Calculated properties

DFT (r2SCAN) gives TiMoP2 (space group P-6m2) a −ε′/ε″ (633 nm) of 0.00, a spectral reflectance at 633 nm of 54 %, a visible light transmission (VLT) at 10 nm film thickness of 17 %, a 633 nm reflectivity contrast between light polarizations of 1 points, an imaginary part of the interband dielectric function averaged over 800–2500 nm of 26.6 and a mean absorption cross section per unit volume of a small sphere in water at wavelengths from 700 to 1350 nm of 3.3 μm² per μm³.
the Bethe-Salpeter equation (on r²SCAN's bands) predicts that GaSn2TaO6 (space group R3) (gap: G0W0) has a S1 exciton binding energy (BSE) of 0.229 eV, a splitting between the lowest singlet and the first non-dark singlet of 0.000 meV and a ΔEST of 10.0 meV.
r²SCAN+rVV10 gives AlB (space group P6_3/mmc) an E_form of 0.0 eV atom⁻¹.
hybrid DFT (HSE06) gives Sr2SnSe4 (space group Ama2) a calculated direct gap Eg^dir of 2.90 eV.
r²SCAN+rVV10 gives Ag2ZnTeI2 (space group Pmn2_1) a magnetic moment per atom of 0.0 μB per atom.
DFT-PBEsol gives Ta4FeP (space group P4/mcc) an E_form of -0.5 eV atom⁻¹.
DFT (r2SCAN) predicts that Li8SrSi (space group R-3m) has a magnetic moment per atom of 0.0 μB per atom.
Boltzmann equation in PET-MAD, on a structure that the potential relaxed and DFT didn't gives Na2SrCdSb2 (space group Pmc2_1) (temperature: 300) a direction-averaged lattice thermal conductivity at room temperature from the phonon BTE with a machine-learning interatomic potential of 0.67 W/(m·K), a κph at room temperature along the most thermally conductive direction, from the BTE using a machine learning potential (MLP) of 0.85 W/(m·K), a lowest principal lattice thermal conductivity (LTC) at room temperature from a phonon BTE calculation with a machine learning potential (MLP) of 0.46 W/(m·K), a MLIP-based Boltzmann-transport lattice thermal conductivity anisotropy (highest/lowest direction) at room temperature of 1.84, a direction-averaged LTC in the isotopically pure limit at room temperature (MLP-based phonon BTE) of 0.67 W/(m·K) and an average phonon linewidth-to-frequency ratio at room temperature from the Boltzmann transport equation with a machine-learned interatomic potential of 3.6 %.
DFT (r2SCAN) gives Cd2ZnO3 (space group R3m) an E_form of -1.3 eV atom⁻¹.
a fit to the RPA's screening (on r²SCAN's bands) predicts that BaSnTe2 (space group R-3m) has an inverse screening length μ of 1.13 Å⁻¹.
vdW-DF3-opt2 gives Ti2S3 (space group R3m) (remark: the magnetic order is undecided) a magnetic moment per atom of 0.3 μB per atom.
DFT (r2SCAN) gives Zn2SnGeO6 (space group R3) a CBM effective mass of 0.25 mₑ.